Simulation summary

With r²SCAN on HSE06 geometries, we obtain for a substitutional Cl dopant (Cl<sub>C</sub>) in diamond (C) (charge +2, spin 1/2, about C3v symmetry, nucleus: C with 4 C at 1.54 to 1.55 Å, 2.54 Å from the atom with the most spin, mean of 6 alike) (remark: in a test radical the isotropic part was over 25% off the all-electron value) an isotropic HFCC for ¹³C of 6.89 MHz and a dipolar part of the ¹³C hyperfine interaction, (A∥ − A<sub>iso</sub>)/2 of 1.10 MHz.

With HSE06, we obtain for the H–N complex (H<sub>i</sub>–N<sub>C</sub>) in 4H-CSi (space group P6<sub>3</sub>mc, no. 186) (4H polytype, charge +1, spin 1/2, on the quasi-cubic site of C, about Cs symmetry, nucleus: C with 4 Si at 1.89 to 1.90 Å and 1 H at 2.06 Å, 2.06 Å from the atom with the most spin, mean of 2 alike) (remark: this charge is never the stable one) an isotropic HFCC for ¹³C of 25.4 MHz, a dipolar part of the ¹³C hyperfine interaction, (A∥ − A<sub>iso</sub>)/2 of 6.11 MHz, a Voronoi atomic spin population ρ of 0.057 electrons, an atomic s spin population ρ<sub>s</sub> (PAW sphere) of 0.004 electrons and a p-orbital spin population in the atom's PAW sphere of 0.029 electrons.

Calculations on the vacancy–C complex (V<sub>N</sub>–C<sub>N</sub>) in N<sub>2</sub>OSi<sub>2</sub> (space group Cmc2<sub>1</sub>, no. 36) (charge +3, spin 1/2, about C1 symmetry, nucleus: C with 3 Si at 1.75 to 1.85 Å, part of the defect and with the most spin) with PBEsol on HSE06 geometries yield an isotropic HFCC for ¹³C of 57.6 MHz, a dipolar part of the ¹³C hyperfine interaction, (A∥ − A<sub>iso</sub>)/2 of 61.9 MHz and a Voronoi atomic spin population ρ of 0.726 electrons.

With r²SCAN on HSE06 geometries, we obtain for the Ge–C complex (Ge<sub>Si</sub>–C<sub>Si</sub>) in alpha-quartz O<sub>2</sub>Si (charge +1, spin 1/2, about C1 symmetry, nucleus: C with 3 O at 1.27 to 1.28 Å, part of the defect, 2.48 Å from the atom with the most spin) (remark: in a test radical the isotropic part was over 25% off the all-electron value) an isotropic HFCC for ¹³C of 0.02 MHz and a dipolar part of the ¹³C hyperfine interaction, (A∥ − A<sub>iso</sub>)/2 of 1.02 MHz.

Calculations on the C–Pt complex (C<sub>i</sub>–Pt<sub>Si</sub>) in Si (charge -1, spin 1/2, about Cs symmetry, nucleus: C with 3 Si at 1.81 to 1.87 Å, part of the defect and with the most spin) with r²SCAN on HSE06 geometries (remark: in a test radical the isotropic part was over 25% off the all-electron value) yield an isotropic HFCC for ¹³C of 106 MHz and a dipolar part of the ¹³C hyperfine interaction, (A∥ − A<sub>iso</sub>)/2 of 51.7 MHz.

Calculations on C incorporated on the O sublattice (C<sub>O</sub>) in ordered Hf<sub>0.5</sub>Zr<sub>0.5</sub>O<sub>2</sub> (space group Pc, no. 7) (polar orthorhombic phase, Hf and Zr in alternate (001) planes, charge -1, spin 1/2, on the O site with 2 Hf and 2 Zr at a mean 2.19 Å, about C1 symmetry, nucleus: C with 2 Hf at 2.14 to 2.23 Å and 2 Zr at 2.19 to 2.21 Å, part of the defect and with the most spin) with r²SCAN on HSE06 geometries (remark: this charge is never the stable one; in a test radical the isotropic part was over 25% off the all-electron value) yield an isotropic HFCC for ¹³C of 78.0 MHz and a dipolar part of the ¹³C hyperfine interaction, (A∥ − A<sub>iso</sub>)/2 of 59.5 MHz.

Calculations on the vacancy–C complex (V<sub>N</sub>–C<sub>N</sub>) in β-N<sub>4</sub>Si<sub>3</sub> (charge -1, spin 1/2, on the N site with 3 Si at a mean 1.73 Å and the N site with 3 Si at a mean 1.74 Å, about Cs symmetry, nucleus: C with 3 Si at 1.78 Å, part of the defect, 2.87 Å from the atom with the most spin) with PBEsol on HSE06 geometries yield an isotropic HFCC for ¹³C of -1.67 MHz, a dipolar part of the ¹³C hyperfine interaction, (A∥ − A<sub>iso</sub>)/2 of 0.73 MHz and a Voronoi atomic spin population ρ of 0.008 electrons.

With DD-PBE0 on HSE06 geometries, we obtain for interstitial C in monoclinic ZrO2 (space group P21/c) (charge -1, spin 1/2, about C1 symmetry, nucleus: C with 1 O at 1.40 Å and 3 Zr at 2.19 to 2.47 Å, part of the defect and with the most spin) (remark: this charge is never the stable one) an isotropic HFCC for ¹³C of 32.4 MHz, a dipolar part of the ¹³C hyperfine interaction, (A∥ − A<sub>iso</sub>)/2 of 52.6 MHz and a Voronoi atomic spin population ρ of 0.558 electrons.

With r²SCAN on HSE06 geometries, we obtain for C on Al's site next to a vacancy of Al in α-Al2O3 (space group R-3c) (charge +1, spin 3/2, about C1 symmetry, nucleus: C with 3 O at 1.28 to 1.29 Å, part of the defect, 6.51 Å from the atom with the most spin) (remark: a state with opposed spins is lower; the ground state is unsure; in a test radical the isotropic part was over 25% off the all-electron value) an isotropic HFCC for ¹³C of -0.02 MHz and a dipolar part of the ¹³C hyperfine interaction, (A∥ − A<sub>iso</sub>)/2 of 0.24 MHz.